Task: estimate the DFT (r2SCAN) result for CoPtB2 (Amm2) (on the lattice of CoNiB2).
Answer: ⟨d_NN⟩ 1.896 Å and mean Pt-site bond distance (CN = 7) 2.146 Å